BiGeSbSe4 (space group R3m)
functional: DFT (LDA)
remark: doubtful: the gap is so narrow that the bands may be inverted
hole conductivity effective mass (directional harmonic mean): 0.368 m₀

CsSbTe2 (space group R3m)
functional: DFT-HSE06
remark: doubtful
hole conductivity effective mass (directional harmonic mean): 1.338 m₀

CsTlGeCl5Br (space group Imm2)
functional: DFT-r2SCAN
remark: doubtful
hole conductivity effective mass (directional harmonic mean): 1.393 m₀

Ba2Y2AgAuSe2Te4 (space group Amm2)
functional: DFT-r2SCAN
hole conductivity effective mass (directional harmonic mean): 0.338 m₀

Rb4H2O2BrCl (space group Pm)
functional: DFT-PBEsol
remark: doubtful
hole conductivity effective mass (directional harmonic mean): 9.280 m₀

K5CuO4 (space group C2/m)
functional: r2SCAN+D3(BJ)
remark: doubtful
hole conductivity effective mass (directional harmonic mean): 3.414 m₀

Cs3SO4F (space group P-43m)
functional: DFT-r2SCAN
remark: doubtful
hole conductivity effective mass (directional harmonic mean): 2.922 m₀

PbAlBHfSe6 (space group R3)
functional: DFT-PBEsol
remark: doubtful
hole conductivity effective mass (directional harmonic mean): 0.958 m₀

Cu2SiSe3 (space group Cmc21)
functional: BLYP
hole conductivity effective mass (directional harmonic mean): 0.655 m₀

RbNaH2I4 (space group I222)
functional: DFT (LDA)
hole conductivity effective mass (directional harmonic mean): 0.650 m₀

Sc4N2O3 (space group C2/m)
functional: DFT-r2SCAN
remark: doubtful
hole conductivity effective mass (directional harmonic mean): 3.055 m₀

Ba4N2FBr (space group R-3m)
functional: r2SCAN+SOC
hole conductivity effective mass (directional harmonic mean): 2.592 m₀

scandium orthovanadate (space group Cmcm)
functional: DFT-r2SCAN
remark: doubtful
hole conductivity effective mass (directional harmonic mean): 1.998 m₀

Zn6S5Te (space group P3m1)
functional: EV93
hole conductivity effective mass (directional harmonic mean): 0.347 m₀

Hf4N4At3Br (space group Fmm2)
functional: HSE06+D3(BJ)
remark: doubtful
hole conductivity effective mass (directional harmonic mean): 0.409 m₀

CaPb2SnTe4 (space group P2/m)
functional: WC
remark: doubtful
hole conductivity effective mass (directional harmonic mean): 0.071 m₀

RaTe2 (space group C2/c)
functional: DFT-r2SCAN
hole conductivity effective mass (directional harmonic mean): 1.137 m₀
maximum phonon frequency at Γ (simulation cell): 151.4 1/cm

Sr3HgF8 (space group Pm-3m)
functional: DFT-PBEsol
hole conductivity effective mass (directional harmonic mean): 2.592 m₀
G_Hill: 27.12 GPa
Young's modulus (Voigt–Reuss–Hill average): 73.09 GPa
maximum phonon frequency at Γ (simulation cell): 350.5 1/cm
enthalpy of mixing ΔH_mix from the Fm-3m end members SrF2 and HgF2: 7.686 meV atom⁻¹
ν (Hill average): 0.347

Ag2AlGaS4 (space group I-4)
functional: r2SCAN+D4
hole conductivity effective mass (directional harmonic mean): 0.758 m₀

K2PdS3 (space group C2/m)
functional: DFT-PBEsol
remark: doubtful
hole conductivity effective mass (directional harmonic mean): 1.315 m₀

CaLa2SnO6 (space group R3)
functional: DFT-r2SCAN
hole conductivity effective mass (directional harmonic mean): 1.433 m₀

Hf2Se4IBr3 (space group P1)
functional: r2SCAN+D3(BJ)-ATM
hole conductivity effective mass (directional harmonic mean): 1.938 m₀
enthalpy of mixing ΔH_mix from the C2/m end members HfSe2I2 and HfSe2Br2: 6.127 meV atom⁻¹

KMgAuSe2 (space group P2/c)
functional: MS1
remark: doubtful
hole conductivity effective mass (directional harmonic mean): 0.998 m₀

Cs2AgAs (space group Cmcm)
functional: r2SCAN+D4
hole conductivity effective mass (directional harmonic mean): 1.214 m₀